According to HSE06, Nb4Ta3 (space group I4/mmm) has a density of states within about 0.2 eV of the Fermi level of 1.139 states/eV per atom.